Formula; Symmetry; System; Functional; Remark; Ionization energy [eV]
rhombohedral CGePbSi (11-20) surface; R3m; 3.8 Å film; DFT-LDA; -; 4.93
beta-trisilicon tetranitride (0001) surface; P63/m; 5.8 Å film; PBE+D3(BJ); -; 5.96
hexagonal BiTeI (bismuth tellurium iodide); P63mc; 2D sheet, 1 layer; r²SCAN+D3(BJ); doubtful; 5.81
w-boron nitride (10-10) surface; P63mc; 8.8 Å film; PW91; -; 6.42
orthorhombic ordered Si0.25Ge0.75 (010) surface; Imm2; 13.1 Å film, hydrogen-capped; optB86b-vdW; -; 4.44
SiGe; Pmma; (100) surface, 9.8 Å film, hydrogen-capped; DFT (PBEsol); -; 4.50
SiSn; F-43m; (110) surface, 6.4 Å film, hydrogen-capped; DFT (PBE); -; 4.70
rhombohedral GaInSSe; R3m; 2D sheet, 1 layer; PBE0@PBE; doubtful; 7.18
NaBiSeTe; R3m; (11-20) surface, 6.5 Å film; LAK; -; 4.78
rhombohedral AlN4ScY2 (11-20) surface; R3m; 8.2 Å film; DFT (PBE); -; 3.06
ZnSnSb2; I-42d; (110) surface, 4.4 Å film; revPBE+D3(BJ); -; 4.69
orthorhombic ordered Sn0.5Ge0.5Se; Pmc21; 2D sheet, 1 layer; DFT (PBE); doubtful; 4.70